DFT-PBE gives the (110) surface of Cu4Zn (I4/m) (8.2 Å film) a surface energy per unit area of 1.54 J/m^2.